Computed values

Q: What does r2SCAN give for Ca2Ir3Mn (space group R-3m)?
A: The spin polarisation of the current, negative for the minority spin is 0.00 %, the lowest plasma frequency of any direction is 2.30 eV, the highest plasma frequency of any direction is 2.77 eV, the resistivity times mean free path is 20.1 10⁻¹⁶ Ω m², the resistivity times mean free path, along the best axis is 18.9 10⁻¹⁶ Ω m² and the resistivity times mean free path, along the worst axis is 22.8 10⁻¹⁶ Ω m².

Q: What does r2SCAN give for ordered NiGe0.25Si0.75 (space group P2_1/m)?
A: The spin polarisation of the current, negative for the minority spin is 0.00 %, the lowest plasma frequency of any direction is 4.65 eV, the highest plasma frequency of any direction is 5.59 eV, the resistivity times mean free path is 13.2 10⁻¹⁶ Ω m², the resistivity times mean free path, along the best axis is 10.9 10⁻¹⁶ Ω m² and the resistivity times mean free path, along the worst axis is 16.7 10⁻¹⁶ Ω m².

Task: estimate the r2SCAN result for Al3CoZr2 (space group R-3m).
Answer: spin polarisation of the current, negative for the minority spin 0.00 %, lowest plasma frequency of any direction 2.32 eV, highest plasma frequency of any direction 2.97 eV, resistivity times mean free path 23.2 10⁻¹⁶ Ω m², resistivity times mean free path, along the best axis 17.5 10⁻¹⁶ Ω m² and resistivity times mean free path, along the worst axis 27.8 10⁻¹⁶ Ω m²

Task: estimate the r2SCAN result for B19 MoRh (space group Pmma).
Answer: spin polarisation of the current, negative for the minority spin 0.00 %, lowest plasma frequency of any direction 6.55 eV, highest plasma frequency of any direction 7.68 eV, resistivity times mean free path 6.4 10⁻¹⁶ Ω m², resistivity times mean free path, along the best axis 5.2 10⁻¹⁶ Ω m² and resistivity times mean free path, along the worst axis 7.4 10⁻¹⁶ Ω m²

Q: What does r2SCAN give for Al5Co2 (space group P6_3/mmc)?
A: The spin polarisation of the current, negative for the minority spin is 0.00 %, the lowest plasma frequency of any direction is 1.77 eV, the highest plasma frequency of any direction is 2.47 eV, the resistivity times mean free path is 46.3 10⁻¹⁶ Ω m², the resistivity times mean free path, along the best axis is 39.9 10⁻¹⁶ Ω m² and the resistivity times mean free path, along the worst axis is 67.8 10⁻¹⁶ Ω m².

Q: What does r2SCAN give for Al4NiZn (space group I4_1/amd)?
A: The spin polarisation of the current, negative for the minority spin is 0.00 %, the lowest plasma frequency of any direction is 6.62 eV, the highest plasma frequency of any direction is 7.03 eV, the resistivity times mean free path is 11.0 10⁻¹⁶ Ω m², the resistivity times mean free path, along the best axis is 10.6 10⁻¹⁶ Ω m² and the resistivity times mean free path, along the worst axis is 11.3 10⁻¹⁶ Ω m².

Q: What does r2SCAN give for La2Ni15In11 (space group Cm)?
A: The spin polarisation of the current, negative for the minority spin is 4 %, the lowest plasma frequency of any direction is 2.04 eV, the highest plasma frequency of any direction is 2.41 eV, the resistivity times mean free path is 23.3 10⁻¹⁶ Ω m², the resistivity times mean free path, along the best axis is 19.9 10⁻¹⁶ Ω m² and the resistivity times mean free path, along the worst axis is 28.6 10⁻¹⁶ Ω m².

Task: estimate the r2SCAN result for Al3Hf2Ta2 (space group P6/mmm).
Answer: spin polarisation of the current, negative for the minority spin 0.00 %, lowest plasma frequency of any direction 2.70 eV, highest plasma frequency of any direction 3.54 eV, resistivity times mean free path 18.7 10⁻¹⁶ Ω m², resistivity times mean free path, along the best axis 16.0 10⁻¹⁶ Ω m² and resistivity times mean free path, along the worst axis 28.0 10⁻¹⁶ Ω m²

Task: estimate the r2SCAN result for Ni3Cu2Al (space group P-3m1).
Answer: spin polarisation of the current, negative for the minority spin 32 %, lowest plasma frequency of any direction 3.59 eV, highest plasma frequency of any direction 4.05 eV, resistivity times mean free path 13.6 10⁻¹⁶ Ω m², resistivity times mean free path, along the best axis 13.0 10⁻¹⁶ Ω m² and resistivity times mean free path, along the worst axis 14.0 10⁻¹⁶ Ω m²

Q: What does r2SCAN give for Cu7Y2 (space group R-3m)?
A: The spin polarisation of the current, negative for the minority spin is 0.00 %, the lowest plasma frequency of any direction is 3.48 eV, the highest plasma frequency of any direction is 4.51 eV, the resistivity times mean free path is 13.7 10⁻¹⁶ Ω m², the resistivity times mean free path, along the best axis is 11.2 10⁻¹⁶ Ω m² and the resistivity times mean free path, along the worst axis is 15.4 10⁻¹⁶ Ω m².

Task: estimate the r2SCAN result for Al7CuSr2 (space group P4mm).
Answer: spin polarisation of the current, negative for the minority spin 0.00 %, lowest plasma frequency of any direction 1.91 eV, highest plasma frequency of any direction 4.77 eV, resistivity times mean free path 22.7 10⁻¹⁶ Ω m², resistivity times mean free path, along the best axis 17.0 10⁻¹⁶ Ω m² and resistivity times mean free path, along the worst axis 69.3 10⁻¹⁶ Ω m²

Task: estimate the r2SCAN result for Al5Cu7Mg (space group Imm2).
Answer: spin polarisation of the current, negative for the minority spin 0.00 %, lowest plasma frequency of any direction 3.52 eV, highest plasma frequency of any direction 4.87 eV, resistivity times mean free path 20.8 10⁻¹⁶ Ω m², resistivity times mean free path, along the best axis 15.0 10⁻¹⁶ Ω m² and resistivity times mean free path, along the worst axis 27.6 10⁻¹⁶ Ω m²

Q: What does r2SCAN give for Sc2Si4W3 (space group Pnma)?
A: The spin polarisation of the current, negative for the minority spin is 0.00 %, the lowest plasma frequency of any direction is 1.03 eV, the highest plasma frequency of any direction is 1.43 eV, the resistivity times mean free path is 62.4 10⁻¹⁶ Ω m², the resistivity times mean free path, along the best axis is 46.7 10⁻¹⁶ Ω m² and the resistivity times mean free path, along the worst axis is 79.6 10⁻¹⁶ Ω m².

Q: What does r2SCAN give for Al2Y (space group Cmmm)?
A: The spin polarisation of the current, negative for the minority spin is 0.00 %, the lowest plasma frequency of any direction is 3.41 eV, the highest plasma frequency of any direction is 4.98 eV, the resistivity times mean free path is 16.7 10⁻¹⁶ Ω m², the resistivity times mean free path, along the best axis is 11.9 10⁻¹⁶ Ω m² and the resistivity times mean free path, along the worst axis is 22.6 10⁻¹⁶ Ω m².

Task: estimate the r2SCAN result for TmNi2Ge2 (space group I4/mmm).
Answer: spin polarisation of the current, negative for the minority spin 0.00 %, lowest plasma frequency of any direction 4.51 eV, highest plasma frequency of any direction 5.94 eV, resistivity times mean free path 10.8 10⁻¹⁶ Ω m², resistivity times mean free path, along the best axis 8.7 10⁻¹⁶ Ω m² and resistivity times mean free path, along the worst axis 12.3 10⁻¹⁶ Ω m²

Task: estimate the r2SCAN result for Al8Mn4Zr (space group I4/mmm).
Answer: spin polarisation of the current, negative for the minority spin 40 %, lowest plasma frequency of any direction 3.06 eV, highest plasma frequency of any direction 3.55 eV, resistivity times mean free path 18.9 10⁻¹⁶ Ω m², resistivity times mean free path, along the best axis 17.7 10⁻¹⁶ Ω m² and resistivity times mean free path, along the worst axis 21.8 10⁻¹⁶ Ω m²